Simulation summary

GaP (space group No. 216), Ni on Ga's site at the P core of the perfect 60° dislocation, Burgers vector 1/2⟨110⟩, line along ⟨110⟩, glide plane (111), core structure: glide set, with a 5/7 ring and a single period, one defect per 15.4 Å of line by HSE06 on r2SCAN geometries (remark: the same calculation in r2SCAN missed its lab check in Si; includes the potential of a charged line, which depends on the cell) => segregation energy from the bulk (charge state -1) to the dislocation core (charge state +1), Fermi level at mid-gap, sign chosen so that positive means attraction 0.54 eV, binding energy to the dislocation in charge state -1 (positive = attractive) 0.38 eV
Si (space group No. 227), substitutional Cd on the Si site at the interstitial-type Frank partial dislocation, Burgers vector 1/3⟨111⟩, line along ⟨110⟩, fault plane (111), core structure: 5/7 ring, with every atom fourfold, one defect per 15.4 Å of line by HSE06 on r2SCAN geometries (remark: the same calculation in r2SCAN missed its lab check) => segregation energy from the bulk (charge state -1) to the dislocation core (charge state 0), Fermi level at mid-gap, sign chosen so that positive means attraction 2.51 eV, binding energy to the dislocation in charge state 0 (positive = attractive) 2.61 eV
AlSb (space group F-43m), O on Sb's site at the Sb core of the 90° Shockley partial, Burgers vector 1/6⟨112⟩, line along ⟨110⟩, glide plane (111), core structure: glide set, with the double-period reconstruction, one defect per 17.5 Å of line by HSE06 on r2SCAN geometries (remark: the same calculation in r2SCAN missed its lab check in Si; includes the potential of a charged line, which depends on the cell) => binding energy to the dislocation in charge state -1 (positive = attractive) 2.40 eV
ZnTe (space group F-43m), Cd on Zn's site at the Te core of the 30° Shockley partial, Burgers vector 1/6⟨112⟩, line along ⟨110⟩, glide plane (111), lowest core structure found, one defect per 17.3 Å of line by r2SCAN meta-GGA (remark: this method missed its lab check in Si) => dislocation binding energy for a Fermi level 0.44 eV above the valence band maximum, positive if attractive 0.19 eV, dislocation binding energy for a Fermi level 1.64 eV above the valence band maximum, positive if attractive 0.19 eV
GaAs (space group No. 216), As-site Sb in the core of the 30° As-core Shockley partial, Burgers vector 1/6⟨112⟩, line along ⟨110⟩, glide plane (111), core structure: glide set, with its core atoms paired along the line, one defect per 16.0 Å of line by dielectric-dependent r2SCAN hybrid on r2SCAN geometries (remark: the same calculation in r2SCAN missed its lab check in Si) => binding energy to the dislocation in charge state 0 (positive = attractive) 0.24 eV
C (space group No. 227), C vacancy in the core of the 30° partial dislocation of Shockley type, Burgers vector 1/6⟨112⟩, line along ⟨110⟩, glide plane (111), core structure: glide set, with its core atoms paired along the line, one defect per 10.1 Å of line by HSE06 on r2SCAN geometries (remark: the same calculation in r2SCAN missed its lab check in Si) => dislocation binding energy for a Fermi level 0.07 eV above the valence band maximum, positive if attractive 2.23 eV, dislocation binding energy for a Fermi level 5.13 eV above the valence band maximum, positive if attractive 2.90 eV
AlAs (space group No. 216), Al-site Be in the core of the 30° Al-core Shockley partial, Burgers vector 1/6⟨112⟩, line along ⟨110⟩, glide plane (111), core structure: glide set, with its core atoms paired along the line, one defect per 16.1 Å of line by dielectric-dependent r2SCAN hybrid on r2SCAN geometries (remark: the same calculation in r2SCAN missed its lab check in Si; includes the potential of a charged line, which depends on the cell) => segregation energy from the bulk (charge state -1) to the dislocation core (charge state +1), Fermi level at mid-gap, sign chosen so that positive means attraction 0.80 eV
Ge (space group No. 227), N_i at the Lomer dislocation, Burgers vector 1/2⟨110⟩, line along ⟨110⟩, glide plane (001), core structure: 5/7 ring, one defect per 16.1 Å of line by dielectric-dependent r2SCAN hybrid on r2SCAN geometries (remark: the same calculation in r2SCAN missed its lab check in Si; may be much too strong, as the cell's other dislocations add to the shear; an electronic state is unsure; the crystal between the cell's cores is strongly sheared) => binding energy to the dislocation in charge state +1 (positive = attractive) 1.42 eV